Formula & System & Functional & Remark & Segregation energy from the film's middle (negative if favorable) [eV per Sr] \\
\hline
freestanding (101)-oriented tetragonal ZrO$_{2}$ (P42/nmc) thin film with a thickness of 6 cation layers & indexed on a 3.6 × 3.6 × 5.2 Å cell, bare, doped with 1 Sr for Zr and 1 O vacancy per 45 Å² cell, dopants in the second cation layer & r2SCAN+rVV10 & this method missed its lab check; the doped film is only metastable with the dopants in the middle & -0.776 \\
freestanding (101)-oriented tetragonal Hf$_{0.5}$Zr$_{0.5}$O$_{2}$ (P42/nmc) thin film with a thickness of 6 cation layers & indexed on a 3.6 × 3.6 × 5.2 Å cell, Hf and Zr in alternate planes, bare, doped with 1 Sr for Hf and 1 O vacancy per 45 Å² cell, dopants in the outermost cation layer & one-shot HSE06 on r2SCAN+rVV10 orbitals and geometries & the same calculation in r2SCAN+rVV10 missed its lab check; the doped film is only metastable; the doped film is only metastable with the dopants in the middle & -3.288 \\